DFT results

1. low-density amorphous structure of InGaZnO4 at 5.24 grams per cubic centimetre, O atom (bonded to 1 In and 2 Ga; 3.00 Å from the defect) at an O vacancy holding one H (charge -1; as H on metal; the missing O was bonded to 2 Ga and 1 Zn; nearest metals Ga at 1.4 Å, Ga at 1.4 Å, Zn at 1.9 Å, Ga at 3.8 Å and In at 3.8 Å): DFT-r2SCAN (remark: such values missed their lab check; a learned potential made the glass; metals trap two of the electrons, and in HSE06 such forms are almost never as stable as charge +1) C_Q (e²qQ/h) of ¹⁷O 4.16 MHz, electric field gradient asymmetry parameter 0.38